DFT results

Within HSEsol, Sr2HfTiO6 (P4/mcc) (remark: doubtful: it includes the strain energy of another functional's geometry) is found to have an energy relative to the I4/m ordering of 11.07 meV atom⁻¹. Within DFT (r2SCAN), IrTiSr2O6 (P4/mcc) (remark: doubtful: it includes the strain energy of another functional's geometry) is found to have an energy relative to the I4/m ordering of 18.15 meV atom⁻¹.